Simulation summary

Compound  System  Method  Remark  Result
amorphous 2:3:1 indium-gallium-zinc oxide  O atom (bonded to 1 In and 2 Ga; 3.04 Å from the defect) at interstitial H (charge -1; as a hydroxyl; nearest metals Ga at 2.6 Å, Ga at 2.6 Å, Ga at 2.8 Å, Ga at 3.4 Å and Zn at 3.4 Å)  DFT (r2SCAN)  such values missed their lab check; a learned potential made the glass; it may ionize in a larger cell; metals trap two of the electrons, and in HSE06 such forms are almost never as stable as charge +1  oxygen-17 quadrupolar coupling C_Q 4.98 MHz; quadrupole asymmetry parameter η 0.89
amorphous 1:4:1 indium-gallium-zinc oxide  O atom (bonded to 3 Ga; 2.92 Å from the defect) at an O vacancy holding two H (charge +2; as one H on metal and a hydroxyl; the missing O was bonded to 1 In, 1 Ga and 1 Zn; nearest metals Ga at 2.1 Å, Zn at 2.2 Å, In at 2.7 Å, Ga at 2.8 Å and Zn at 3.1 Å)  DFT (r2SCAN)  such values missed their lab check; a learned potential made the glass; the sign means little, as η is near 1  oxygen-17 quadrupolar coupling C_Q 3.77 MHz; quadrupole asymmetry parameter η 0.90
a-In-Ga-O (cation ratio In:Ga = 1:5)  O atom (bonded to 3 Ga; 2.07 Å from the defect) at an O vacancy holding two H (charge +2; as one H on metal and a hydroxyl; the missing O was bonded to 3 Ga; nearest metals Ga at 1.9 Å, Ga at 1.9 Å, Ga at 3.1 Å, Ga at 3.8 Å and Ga at 3.9 Å)  DFT (r2SCAN)  such values missed their lab check; a learned potential made the glass  oxygen-17 quadrupolar coupling C_Q 2.56 MHz; quadrupole asymmetry parameter η 0.67
a-In-Ga-O (cation ratio In:Ga = 1:2)  O atom (bonded to 1 In and 2 Ga; 1.56 Å from the defect) at interstitial H (charge -1; as a hydroxyl; nearest metals Ga at 2.4 Å, Ga at 2.5 Å, Ga at 2.6 Å, Ga at 2.6 Å and In at 2.8 Å)  LAK on r²SCAN geometries  such values missed their lab check; a learned potential made the glass; metals trap two of the electrons, and in HSE06 such forms are almost never as stable as charge +1; includes a lasting rearrangement of the glass  oxygen-17 quadrupolar coupling C_Q 4.11 MHz
amorphous 2:1:3 indium-gallium-zinc oxide  O atom (bonded to 1 In, 1 Ga and 1 Zn; 3.98 Å from the defect) at two interstitial H from a split H2 (charge 0; as one H on metal and a hydroxyl; the metals nearest to either H are Zn at 1.7 Å, Zn at 1.8 Å, Zn at 2.2 Å, In at 2.6 Å and In at 2.8 Å)  HSE06 on r²SCAN geometries  such values missed their lab check; a learned potential made the glass; the sign means little, as η is near 1  oxygen-17 quadrupolar coupling C_Q -4.45 MHz
a-In-Ga-O (cation ratio In:Ga = 2:1)  O atom (bonded to 4 In at 2.07 to 2.28 Å), melt-quench model no. 6, without defects  HSE06 on r²SCAN geometries  such values missed their lab check; a learned potential made the glass  oxygen-17 quadrupolar coupling C_Q -3.31 MHz
amorphous 3:2:1 indium-gallium-zinc oxide  O atom (bonded to 1 In and 2 Ga; to 2 In and 2 Ga without the defect; 2.59 Å from the defect) at interstitial H (charge -1; as a hydroxyl; nearest metals Ga at 2.3 Å, Ga at 2.5 Å, In at 2.6 Å, In at 3.1 Å and In at 3.2 Å)  LAK on r²SCAN geometries  such values missed their lab check; a learned potential made the glass; metals trap two of the electrons, and in HSE06 such forms are almost never as stable as charge +1; includes a lasting rearrangement of the glass  oxygen-17 quadrupolar coupling C_Q 5.25 MHz
amorphous In-Zn oxide (In:Zn = 2:1)  O atom (bonded to 1 In and 2 Zn at 1.91 to 2.30 Å), defect-free, quenched sample 5  DFT (r2SCAN)  such values missed their lab check; a learned potential made the glass  oxygen-17 quadrupolar coupling C_Q 4.50 MHz; quadrupole asymmetry parameter η 0.33